First-principles data

| Crystal | System | Functional | Remark | Quadrupole coupling constant C_Q of ¹¹⁵In [MHz] | Quadrupole asymmetry parameter η |
|---|---|---|---|---|---|
| amorphous InGaZnO4 of low density (5.53 g/cm³) | In atom (bonded to 6 O at 2.10 to 2.30 Å), defect-free, quenched sample 4 | DFT-r2SCAN | such values missed their lab check, which had only other elements; a learned potential made the glass | 204 | 0.40 |